When La2MnAgAs2O2 in No. 115 is calculated with r²SCAN, the vib. free energy (50 K) is 34 meV/atom, the vib. free energy (100 K) is 30 meV/atom, the vib. free energy (200 K) is 10 meV/atom, the vib. free energy (298 K) is -20 meV/atom, the vib. free energy (600 K) is -155 meV/atom and the vib. free energy (1000 K) is -392 meV/atom.
When In2SnO5 in Cmcm (at 600 K) is calculated with r²SCAN, the cutoff frequency for 50% of the phonon heat transport in 100 nm grains is 75 cm^-1 and the cutoff frequency for 90% of the phonon heat transport in 100 nm grains is 243 cm^-1.
We ran r2SCAN+rVV10 on SrGa2Te4 in Cccm and found that its vib. free energy (50 K) is 20 meV/atom, its vib. free energy (100 K) is 13 meV/atom, its vib. free energy (200 K) is -15 meV/atom, its vib. free energy (298 K) is -55 meV/atom, its vib. free energy (600 K) is -221 meV/atom and its vib. free energy (1000 K) is -501 meV/atom.
When IrSF in No. 156 is calculated with r2SCAN+SOC (remark: The undoped crystal's own electrons and holes change the coefficient by 10 μV/K or more up to 10¹⁸ per cm³ at 900 K, and the second set's often at heavier doping and lower temperature too. Those values hang on the gap, and on giving electrons and holes the same relaxation time. r2SCAN usually makes a gap too narrow. HSE06 gives these bands a gap of 1.90 eV), the intrinsic thermopower at 600 K is 86 uV/K and the intrinsic thermopower at 900 K is 22 uV/K.
We ran r2SCAN+SOC on electrons in Cs2LiVS4 in No. 70 and found that its max. power factor/τ (T = 300 K) is 5.1 ×10¹⁰ W/(m K² s), its max. power factor/τ (T = 600 K) is 13 ×10¹⁰ W/(m K² s) and its max. power factor/τ (T = 900 K) is 18 ×10¹⁰ W/(m K² s).
When electrons in TbCu4In in No. 216 is calculated with r2SCAN+SOC (remark: The undoped crystal's own electrons and holes change the coefficient by 10 μV/K or more up to 10²⁰ per cm³ at 300 K, up to 10²⁰ at 600 K and up to 10²⁰ at 900 K, and the second set's often at heavier doping and lower temperature too. Those values, of which some even have their sign reversed, hang on the overlap, and on giving electrons and holes the same relaxation time. r2SCAN can close a real gap. In the DFT code and without spin-orbit coupling, HSE06 gives these bands no gap), the thermopower at 300 K for a doping level of 1e+18 cm⁻³ is 11 uV/K, the thermopower at 300 K for a doping level of 1e+19 cm⁻³ is 7 uV/K, the thermopower at 300 K for a doping level of 1e+20 cm⁻³ is -28 uV/K and the thermopower at 300 K for a doping level of 1e+21 cm⁻³ is -31 uV/K.
We ran r²SCAN on MnCo2 in P-3m1 (remark: without LO-TO splitting) and found that its top zone-centre optical mode is 271 cm^-1.
When CsCl-type NiIn is calculated with r²SCAN, the intraband plasma frequency Ωp is 7.0 eV, the r.m.s. band velocity at the Fermi level is 0.81 ×10⁶ m/s, the electronic density of states N(EF) for both spin directions is 0.43 per eV per atom, the electron–phonon coupling constant λ is 0.36, the electron–phonon transport coupling constant λtr is 0.45 and the phonon energy at which the cumulative transport electron-phonon coupling reaches half its total is 10 meV.
We ran r2SCAN+SOC on electrons in ordered Ba0.5Ca0.5CO3 in No. 150 and found that its thermopower at 600 K for a doping level of 1e+18 cm⁻³ is -591 uV/K, its thermopower at 600 K for a doping level of 1e+19 cm⁻³ is -394 uV/K, its thermopower at 600 K for a doping level of 1e+20 cm⁻³ is -204 uV/K and its thermopower at 600 K for a doping level of 1e+21 cm⁻³ is -53 uV/K.
We ran r²SCAN on KY(TeO3)2 in No. 62 (remark: without LO-TO splitting) and found that its top zone-centre optical mode is 811 cm^-1.
When CuMnGaSe3 in No. 8 (temperature: 300 K) is calculated with r²SCAN, the third-order force as a percentage of the second-order force for classical thermal displacements is 22, the percentage of the inverse lifetime of heat-carrying phonons due to four-phonon collisions is 17 and the tunnelling contribution as a percentage of thermal conductivity is 2.
We ran HSE06+SOC on electrons in Mg5ZnO6 in No. 12 and found that its thermopower at 900 K for a doping level of 1e+18 cm⁻³ is -500 uV/K, its thermopower at 900 K for a doping level of 1e+19 cm⁻³ is -305 uV/K and its thermopower at 900 K for a doping level of 1e+20 cm⁻³ is -130 uV/K.